Q: What does rev-vdW-DF2 give for an ordered monolayer of the phosphonic acid C6H7O3P (R-PO(OH)2 → RPO3H* + H*, R = phenyl, H* on a surface anion) on clean h-La<sub>2</sub>O<sub>3</sub>(0001) surface (2.99 molecules per nm², 2 per cell) (remark: protons moved, so the layer isn't quite the equation's product; includes a rearrangement of the surface)?
A: The average number of molecule–surface bonds is 7 per molecule and the average O–La bond length (molecule–surface) is 2.71 Å.

Q: What does rev-vdW-DF2 give for an ordered monolayer of C6H6O (R-OH → RO* + ½ H2, R = phenyl) on pristine (110) facet of Mo (4.77 molecules per nm², 2 per cell)?
A: The average number of molecule–surface bonds is 3 per molecule and the average O–Mo bond length (molecule–surface) is 2.23 Å.

Q: What does rev-vdW-DF2 give for an ordered monolayer of the amine C6H7N (R-NH2 → RNH2*, R = phenyl) on pristine (110) facet of Cu (3.72 molecules per nm², 1 per cell)?
A: The average number of molecule–surface bonds is 1 per molecule and the distance from the adsorbed molecule's N to the surface Cu it is bonded to is 2.13 Å.

Task: estimate the rev-vdW-DF2 result for an ordered monolayer of the thiol C12H10S (R-SH → RS* + ½ H2, R = biphenyl-4-yl) on pristine (111) facet of Ir (5.24 molecules per nm², 2 per cell).
Answer: average number of molecule–surface bonds 3 per molecule and average S–Ir bond length (molecule–surface) 2.34 Å

Task: estimate the rev-vdW-DF2 result for an ordered monolayer of the thiol C6H6S (R-SH → RS* + ½ H2, R = phenyl) on bare WC(0001), ending in W (3.9 molecules per nm², 2 per cell) (remark: a ring has leant over, and binds through its carbons).
Answer: average number of molecule–surface bonds 5.5 per molecule, average C–W bond length (molecule–surface) 2.44 Å and average S–W bond length (molecule–surface) 2.51 Å

Q: What does rev-vdW-DF2 give for an ordered monolayer of the thiol C6H6S (R-SH → RS* + H*, R = phenyl, H* on a surface anion) on bare (010) facet of the β polymorph of Ga<sub>2</sub>O<sub>3</sub> (4.37 molecules per nm², 3 per cell)?
A: The average number of molecule–surface bonds is 1.33 per molecule and the average S–Ga bond length (molecule–surface) is 2.34 Å.

Q: What does rev-vdW-DF2 give for an ordered monolayer of the sulfonic acid C6H6O3S (R-SO3H → RSO3* + H*, R = phenyl, H* on a surface anion) on clean (100) facet of MgO (4.55 molecules per nm², 2 per cell)?
A: The average number of molecule–surface bonds is 2.5 per molecule and the average O–Mg bond length (molecule–surface) is 2.19 Å.

Q: What does rev-vdW-DF2 give for an ordered monolayer of the sulfonic acid C6H6O3S (R-SO3H → RSO3* + ½ H2, R = phenyl) on pristine (0001) facet of Co (4.76 molecules per nm², 2 per cell)?
A: The average number of molecule–surface bonds is 3 per molecule and the average O–Co bond length (molecule–surface) is 2.13 Å.

Q: What does rev-vdW-DF2 give for an ordered monolayer of the amine C6H7N (R-NH2 → RNH2*, R = phenyl) on pristine (0001) facet of Ti (3.85 molecules per nm², 2 per cell) (remark: r2SCAN+rVV10's magnetism here may be an artefact; not every molecule is bonded to the surface; a ring has leant over, and binds through its carbons; without spin, though the layer may be magnetic)?
A: The average number of molecule–surface bonds is 10 per molecule, the average C–Ti bond length (molecule–surface) is 2.36 Å and the average N–Ti bond length (molecule–surface) is 2.47 Å.

Q: What does rev-vdW-DF2 give for an ordered monolayer of the carboxylic acid C8H8O2 (R-COOH → RCOO* + ½ H2, R = benzyl) on pristine (111) facet of Au (4.58 molecules per nm², 2 per cell) (remark: without the herringbone reconstruction)?
A: The average number of molecule–surface bonds is 2 per molecule and the average O–Au bond length (molecule–surface) is 2.25 Å.

Q: What does rev-vdW-DF2 give for an ordered monolayer of the carboxylic acid C3H6O2 (R-COOH → RCOO* + ½ H2, R = ethyl) on bare Al(111) (4.15 molecules per nm², 2 per cell)?
A: The average number of molecule–surface bonds is 2 per molecule and the average O–Al bond length (molecule–surface) is 1.93 Å.